First-principles data

HSE predicts that a pair made of a substitutional Al impurity and a substitutional Au impurity in diamond cubic silicon (charge 0, spin 1, about C3v symmetry, nucleus: Si with 4 Si at 2.35 to 2.36 Å, 5.94 Å from the atom with the most spin, mean of 6 alike) (remark: the ground state is unsure; the isotropic part lacks core polarization) has a weakest principal silicon-29 hyperfine coupling of -5.96 MHz, a ²⁹Si hyperfine parameter A_2 (principal values ordered by magnitude) of -6.18 MHz and a largest-magnitude principal value of the ²⁹Si hyperfine tensor of -12.7 MHz.
HSE gives a pair made of substitutional Cl on the C site and the F interstitial in 4H-silicon carbide [P6₃mc] (4H polytype, charge +1, spin 1/2, on the hexagonal site of C, about C1 symmetry, nucleus: Si with 4 C at 1.87 to 1.90 Å, 3.15 Å from the atom with the most spin) (remark: the isotropic part lacks core polarization) a weakest principal silicon-29 hyperfine coupling of -22.6 MHz, a ²⁹Si hyperfine parameter A_2 (principal values ordered by magnitude) of -22.8 MHz and a largest-magnitude principal value of the ²⁹Si hyperfine tensor of -26.3 MHz.